Task: estimate the HSE06+D3(BJ) result for PtHf₂Se₆ (#148) (remark: doubtful).
Answer: conduction-band effective mass 0.78 m₀

Q: What does DFT-LDA give for MgCaSrAsSb (#36)?
A: The conduction-band effective mass is 0.26 m₀.

Q: What does r²SCAN give for Sc2InAlN4 (P2/m)?
A: The conduction-band effective mass is 0.53 m₀.

Task: estimate the r²SCAN result for Ba2Mg2Sb2O (P63/mmc).
Answer: conduction-band effective mass 0.31 m₀

Task: estimate the GGA-PBEsol result for Hf2SiGeO8 (C222).
Answer: conduction-band effective mass 0.58 m₀

Task: estimate the GGA-PBEsol result for Bi₂S₂Se (#58) (remark: doubtful).
Answer: conduction-band effective mass 0.16 m₀

Q: What does GGA-PBEsol give for In₂ScN₃ (#71)?
A: The conduction-band effective mass is 0.13 m₀.

Q: What does GGA-PBEsol give for ZrCdAg₂Te₄ (#121) (remark: doubtful)?
A: The conduction-band effective mass is 0.46 m₀.

Task: estimate the SOGGA result for Pb2Hg2Zn3Te7 (R3m).
Answer: conduction-band effective mass 0.56 m₀

Task: estimate the r²SCAN result for TlCs₃F₄ (#160).
Answer: conduction-band effective mass 0.66 m₀

Task: estimate the r2SCAN+D3(BJ) result for AlGaS₃ (#36).
Answer: conduction-band effective mass 0.46 m₀

Q: What does GGA-PBEsol give for CsCl₃ (#166)?
A: The conduction-band effective mass is 0.92 m₀.